When a gold atom occupying a silicon lattice site in beta-Si₃N₄ in P6₃/m, hexagonal (in its lowest form at each charge) is calculated with DD-r2SCAN (remark: the supercell may bias an open shell's anisotropy; not checked against measurements), the dE_f/dε_∥ ((001) biaxial strain, tension positive, charge state -2, EF = E_VBM) is -349 meV/%, the rate of change of the formation energy with uniaxial-stress tensile strain along [100], q = -2, Fermi energy at the valence band edge, lowest value over orientations is -195 meV/% and the maximum strain derivative of the defect formation energy over orientations, uniaxial tension along [100], charge state -2, Fermi level at the VBM is 5 meV/%. When a fluorine atom occupying an oxygen lattice site in bixbyite Sc₂O₃ (in its lowest form at each charge) is calculated with HSE06 (remark: the supercell may bias an open shell's anisotropy; not checked against measurements), the biaxial strain coefficient of the defect formation energy ((001) plane, tensile positive), lowest value over all orientations, charge state 0 is -59 meV/%, the maximum dE_f/dε over defect orientations for biaxial tensile strain in the (001) plane, charge state 0 is -43 meV/%, the minimum ∂E_form/∂ε over orientations, uniaxial tension along [110] with lateral relaxation, charge state 0 is -27 meV/% and the dE_f/dε for uniaxial stress ∥ [110] (ε > 0 in tension, q = 0, max. over orientations) is -7 meV/%. We ran HSE06 on a scandium atom occupying an indium lattice site in cubic In₂O₃ (in its lowest form at each charge) (remark: the supercell may bias an open shell's anisotropy; not checked against measurements) and found that its lower bound over defect orientations of the formation energy change per unit tensile biaxial strain in the (001) plane, charge +1, Fermi level at VBM is -22 meV/%, its maximum dE_f/dε over defect orientations for biaxial tensile strain in the (001) plane, q = +1, EF at the VBM is 40 meV/%, its rate of change of the formation energy with uniaxial-stress tensile strain along [110], q = +1, Fermi energy at the valence band edge, lowest value over orientations is -9 meV/% and its maximum strain derivative of the defect formation energy over orientations, uniaxial tension along [110], charge state +1, Fermi level at the VBM is 26 meV/%. When N on O's site in MgO in Fm-3m (in its lowest form at each charge) is calculated with r²SCAN (remark: the supercell may bias an open shell's anisotropy; not checked against measurements), the biaxial strain coefficient of the formation energy, (001) plane, tensile strain positive, charge state q = 0 is -44 meV/%, the minimum ∂E_form/∂ε over orientations, uniaxial tension along [110] with lateral relaxation, charge state 0 is -42 meV/% and the dE_f/dε for uniaxial stress ∥ [110] (ε > 0 in tension, q = 0, max. over orientations) is 0 meV/%. When an iron atom occupying a silicon lattice site in sinoite (Si₂N₂O) (in its lowest form at each charge) is calculated with r²SCAN (remark: the supercell may bias an open shell's anisotropy; not checked against measurements), the dE_f/dε_∥ ((001) biaxial strain, tension positive, charge state -1, EF = E_VBM) is -177 meV/% and the first derivative of the defect formation energy with respect to tensile strain, [100] uniaxial stress, q = -1, Fermi level pinned at the top of the valence band is -93 meV/%. We ran HSE06 on Cu on Zr's site in monoclinic ZrO2 in P21/c (in its lowest form at each charge) (remark: the supercell may bias an open shell's anisotropy; not checked against measurements) and found that its dE_f/dε_∥ ((001) biaxial strain, tension positive, charge state -2, EF = E_VBM) is -134 meV/% and its first derivative of the defect formation energy with respect to tensile strain, [100] uniaxial stress, q = -2, Fermi level pinned at the top of the valence band is -61 meV/%. We ran HSE06 on N on O's site next to a vacancy of Al in θ-Al2O3 in C2/m (in its lowest form at each charge) (remark: the supercell may bias an open shell's anisotropy; not checked against measurements) and found that its dE_f/dε_∥ ((001) biaxial strain, tension positive, charge state +1, EF = E_VBM) is 96 meV/% and its first derivative of the defect formation energy with respect to tensile strain, [100] uniaxial stress, q = +1, Fermi level pinned at the top of the valence band is 43 meV/%. We ran DD-r2SCAN on a lithium atom occupying a zinc lattice site neighboring a lithium atom occupying a zinc lattice site in InGaZnO₄ in P2/m, monoclinic (with its cations ordered, in its lowest form at each charge) (remark: the supercell may bias an open shell's anisotropy; not checked against measurements) and found that its dE_f/dε_∥ ((001) biaxial strain, tension positive, charge state -1, EF = E_VBM) is -14 meV/% and its first derivative of the defect formation energy with respect to tensile strain, [100] uniaxial stress, q = -1, Fermi level pinned at the top of the valence band is -6 meV/%. When a rhenium atom occupying a silicon lattice site in alpha-quartz SiO₂ (in its lowest form at each charge) is calculated with HSE06 (remark: the supercell may bias an open shell's anisotropy; not checked against measurements), the biaxial strain coefficient of the formation energy, (001) plane, tensile strain positive, charge state q = 0 is -11 meV/%, the minimum ∂E_form/∂ε over orientations, uniaxial tension along [100] with lateral relaxation, charge state 0 is -29 meV/% and the dE_f/dε for uniaxial stress ∥ [100] (ε > 0 in tension, q = 0, max. over orientations) is 9 meV/%. When a rhenium atom occupying a gallium lattice site in beta-Ga₂O₃ in C2/m, monoclinic (in its lowest form at each charge) is calculated with r²SCAN (remark: the supercell may bias an open shell's anisotropy; not checked against measurements), the dE_f/dε_∥ ((001) biaxial strain, tension positive, charge state +3, EF = E_VBM) is -60 meV/% and the first derivative of the defect formation energy with respect to tensile strain, [100] uniaxial stress, q = +3, Fermi level pinned at the top of the valence band is 38 meV/%. We ran r²SCAN on an aluminum atom occupying a hafnium lattice site neighboring an oxygen vacancy in o-HfO₂ in Pca2₁, orthorhombic (in its lowest form at each charge) (remark: the supercell may bias an open shell's anisotropy; not checked against measurements) and found that its biaxial strain coefficient of the formation energy, (001) plane, tensile strain positive, charge state q = 0 is 75 meV/% and its dE_f/dε (uniaxial stress ∥ [100], tensile ε > 0, q = 0) is 6 meV/%. When a native oxygen interstitial in cubic Y₂O₃ (in its lowest form at each charge) is calculated with DD-r2SCAN (remark: the supercell may bias an open shell's anisotropy; not checked against measurements), the lower bound over defect orientations of the formation energy change per unit tensile biaxial strain in the (001) plane, charge +1, Fermi level at VBM is -101 meV/%, the maximum dE_f/dε over defect orientations for biaxial tensile strain in the (001) plane, q = +1, EF at the VBM is -50 meV/%, the rate of change of the formation energy with uniaxial-stress tensile strain along [110], q = +1, Fermi energy at the valence band edge, lowest value over orientations is -81 meV/% and the maximum strain derivative of the defect formation energy over orientations, uniaxial tension along [110], charge state +1, Fermi level at the VBM is -2 meV/%. When a titanium vacancy in anatase (TiO₂) (in its lowest form at each charge) is calculated with HSE06 (remark: a doubtful state; the supercell may bias an open shell's anisotropy; not checked against measurements), the biaxial strain coefficient of the formation energy, (001) plane, tensile strain positive, charge state q = 0 is -49 meV/%, the minimum ∂E_form/∂ε over orientations, uniaxial tension along [100] with lateral relaxation, charge state 0 is -31 meV/% and the dE_f/dε for uniaxial stress ∥ [100] (ε > 0 in tension, q = 0, max. over orientations) is -8 meV/%. We ran DD-r2SCAN on a gallium atom occupying a tin lattice site neighboring a hydrogen interstitial in tetragonal rutile SnO₂ (in its lowest form at each charge) (remark: the supercell may bias an open shell's anisotropy; not checked against measurements) and found that its dE_f/dε_∥ ((001) biaxial strain, tension positive, charge state +1, EF = E_VBM) is -6 meV/%, its rate of change of the formation energy with uniaxial-stress tensile strain along [100], q = +1, Fermi energy at the valence band edge, lowest value over orientations is -23 meV/% and its maximum strain derivative of the defect formation energy over orientations, uniaxial tension along [100], charge state +1, Fermi level at the VBM is 21 meV/%. When Mn on Hf's site in HfSiO4 in I41/amd (in its lowest form at each charge) is calculated with HSE06 (remark: the supercell may bias an open shell's anisotropy; not checked against measurements), the biaxial strain coefficient of the formation energy, (001) plane, tensile strain positive, charge state q = 0 is 232 meV/%, the minimum ∂E_form/∂ε over orientations, uniaxial tension along [100] with lateral relaxation, charge state 0 is 109 meV/% and the dE_f/dε for uniaxial stress ∥ [100] (ε > 0 in tension, q = 0, max. over orientations) is 112 meV/%. When a boron atom occupying a germanium lattice site in alpha-quartz GeO₂ in P3₁21, trigonal (in its lowest form at each charge) is calculated with r²SCAN (remark: the supercell may bias an open shell's anisotropy; not checked against measurements), the biaxial strain coefficient of the formation energy, (001) plane, tensile strain positive, charge state q = 0 is 28 meV/%, the minimum ∂E_form/∂ε over orientations, uniaxial tension along [100] with lateral relaxation, charge state 0 is -1 meV/% and the dE_f/dε for uniaxial stress ∥ [100] (ε > 0 in tension, q = 0, max. over orientations) is 24 meV/%.